First-principles data

formula, symmetry, system, functional, remark, γ_surf [J/m2]
SrAgTaS4 (001), "P21/m, no. 11", 7.7 Å film, rev-vdW-DF2, doubtful: it includes the strain energy of another functional's geometry, 0.51
BaVS3 (110), "C2221, no. 20", 11.4 Å film, MACE-MPA-0 (machine-learned potential), -, 0.27
TiCoAl (001), "Cmcm, no. 63", 8.0 Å film, SevenNet-0 (machine-learned potential), -, 1.84
Mg2HgZn2Se5, I-4m2, "(100) surface, 4.1 Å film", DFT-PBEsol, -, 0.33
CaNi2In2 (010), "C2/m, no. 12", 7.9 Å film, PET-OMat-S (machine-learned potential), -, 0.94
Y2IrNi, Fm-3m, "(110) surface, 11.9 Å film", DFT-HSE06, doubtful: it includes the strain energy of another functional's geometry, 1.26
HgBi2 (10-10), "P-3m1, no. 164", 7.8 Å film, rVV10, doubtful: it includes the strain energy of another functional's geometry, 0.58
hexagonal close-packed Ba (10-10), -, 3.8 Å film, DFT-r2SCAN, -, 0.37
Nb2CuC (11-20), "P63/mmc, no. 194", 6.2 Å film, r²SCAN+SOC, doubtful: it includes the strain energy of another functional's geometry, 2.25
Rb4IrO4 (100), "I4/m, no. 87", 4.1 Å film, DFT-HSE06, not the ground state, 0.39
Sc2NiAg (110), "P4/mmm, no. 123", 9.0 Å film, PET-OMat-S (machine-learned potential), -, 1.04
LiTaIrAl (110), "F-43m, no. 216", 19.4 Å film, PET-MAD-S 1.6 (machine-learned potential), -, 1.94